Simulation summary

| formula | symmetry | method | result |
|---|---|---|---|
| intermetallic NaCdPb | Pnma, No. 62 | DFT (r2SCAN) | density 6.84 g/cm³; cohesive energy 1.82 eV/atom; states at Fermi level 0.324 per eV per atom |
| platinum beryllium silicide (PtBeSi) | F-43m, No. 216 | DFT (r2SCAN) | density 8.99 g/cm³; cohesive energy 5.23 eV/atom; states at Fermi level 0.37 per eV per atom |
| Mn3NTe | Pm-3m, No. 221 | DFT (r2SCAN) | density 6.73 g/cm³; energy above competing phases 214 meV/atom; cohesive energy 3.67 eV/atom; states at Fermi level 0.58 per eV per atom |
| calcium titanium rhenium oxide (Ca2TiReO6) | P21/m, No. 11 | DFT (r2SCAN) | density 5.96 g/cm³; cohesive energy 6.23 eV/atom |
| NaAsTe2 | R-3m, No. 166 | DFT (r2SCAN) | density 5.11 g/cm³; energy above competing phases 51 meV/atom; cohesive energy 2.53 eV/atom |
| Te6ICl2 | Cm, No. 8 | r²SCAN+rVV10 | density 5.30 g/cm³; cohesive energy 2.36 eV/atom |
| hafnium iron phosphide (HfFeP) | Pnma, No. 62 | DFT-PBE | density 10.74 g/cm³; energy above competing phases -114 meV/atom; cohesive energy 5.97 eV/atom; states at Fermi level 0.81 per eV per atom |
| rubidium magnesium chromium fluoride (Rb2MgCrF6) | P4/mbm, No. 127 | r²SCAN+U | density 4.21 g/cm³; energy above competing phases 32 meV/atom |
| intermetallic BaMg2Sn2 | P4/nmm, No. 129 | DFT (r2SCAN) | density 4.81 g/cm³; energy above competing phases 11 meV/atom; cohesive energy 2.96 eV/atom; states at Fermi level 0.22 per eV per atom |
| clinopyroxene NaScGe2O6 | - | DFT-PBE | density 3.96 g/cm³; energy above competing phases -25 meV/atom; cohesive energy 5.34 eV/atom |
| MgSi(OH)6 | R3, No. 146 | r²SCAN+rVV10 | density 2.65 g/cm³; energy above competing phases 37 meV/atom; cohesive energy 4.47 eV/atom |
| calcium platinum antimonide (CaPtSb) | Pnma, No. 62 | DFT (r2SCAN) | density 8.85 g/cm³; cohesive energy 4.52 eV/atom; states at Fermi level 0.42 per eV per atom |